## Zr-Ru-Li-Zn compound Zr₃RuLiZn in I4/mmm
PBEsol results
longitudinal speed of sound in a polycrystal: 5.047 km/s
transverse speed of sound in a polycrystal: 2.632 km/s
elastic Debye temperature: 337.6 K

## Ti₂Hf₄SiGe₃ in Amm2
PBEsol results
longitudinal speed of sound in a polycrystal: 5.236 km/s
transverse speed of sound in a polycrystal: 3.101 km/s
elastic Debye temperature: 395.1 K

## strontium magnesium bismuth phosphide Sr₄Mg₂Bi₃P in Cm
PBEsol results
longitudinal speed of sound in a polycrystal: 3.353 km/s
transverse speed of sound in a polycrystal: 1.894 km/s
elastic Debye temperature: 196.0 K

## Ta-Fe compound Ta₅Fe in C2/m
r2SCAN results
longitudinal speed of sound in a polycrystal: 4.209 km/s
transverse speed of sound in a polycrystal: 2.026 km/s
elastic Debye temperature: 264.6 K

## Mo-Rh-Al-Ni compound Mo₈Rh₄AlNi₃ in I4/mmm
PBEsol results
longitudinal speed of sound in a polycrystal: 6.285 km/s
transverse speed of sound in a polycrystal: 3.271 km/s
elastic Debye temperature: 454.4 K

## PbAgCs₂BrCl₅ in I4
r2SCAN results
longitudinal speed of sound in a polycrystal: 3.206 km/s
transverse speed of sound in a polycrystal: 1.621 km/s
elastic Debye temperature: 171.0 K

## barium magnesium molybdenum oxide Ba₂MgMoO₆ in Fm3̄m
HSE06 results
longitudinal speed of sound in a polycrystal: 6.248 km/s
transverse speed of sound in a polycrystal: 3.610 km/s
elastic Debye temperature: 505.3 K

## Fe-Co-Ni compound FeCoNi₂ in P3̄m1
PBEsol results
longitudinal speed of sound in a polycrystal: 6.097 km/s
transverse speed of sound in a polycrystal: 3.185 km/s
elastic Debye temperature: 483.3 K

## BaSr4Ca in Amm2
r2SCAN results
longitudinal speed of sound in a polycrystal: 2.725 km/s
transverse speed of sound in a polycrystal: 1.506 km/s
elastic Debye temperature: 130.6 K

## Mg₄SeO₃ in Pm3̄m
vdW-DF2 results
longitudinal speed of sound in a polycrystal: 7.454 km/s
transverse speed of sound in a polycrystal: 4.519 km/s
elastic Debye temperature: 628.6 K

## Mg-Fe-Rh-Pt compound MgFeRhPt in F4̄3m
PET-OMat-S (machine-learned potential) results
longitudinal speed of sound in a polycrystal: 4.649 km/s
transverse speed of sound in a polycrystal: 2.358 km/s
elastic Debye temperature: 322.4 K

## Al₁₀GaInSb₂As₁₀ in Fmm2
MACE-MPA-0 (machine-learned potential) results
longitudinal speed of sound in a polycrystal: 5.256 km/s
transverse speed of sound in a polycrystal: 2.733 km/s
elastic Debye temperature: 312.4 K

## Al₄InAsSbP₃ in Cm
PET-OMat-S (machine-learned potential) results
longitudinal speed of sound in a polycrystal: 5.709 km/s
transverse speed of sound in a polycrystal: 3.236 km/s
elastic Debye temperature: 371.0 K

## Al3BP3As in Pmm2
PBEsol results
longitudinal speed of sound in a polycrystal: 7.525 km/s
transverse speed of sound in a polycrystal: 4.229 km/s
elastic Debye temperature: 528.7 K

## Al₃GaSbPAs₂ in Amm2
PET-OMat-S (machine-learned potential) results
longitudinal speed of sound in a polycrystal: 5.361 km/s
transverse speed of sound in a polycrystal: 3.068 km/s
elastic Debye temperature: 350.1 K

## Ga₂In₆As₄Sb₃P in Fmm2
MACE-MPA-0 (machine-learned potential) results
longitudinal speed of sound in a polycrystal: 3.819 km/s
transverse speed of sound in a polycrystal: 2.000 km/s
elastic Debye temperature: 214.3 K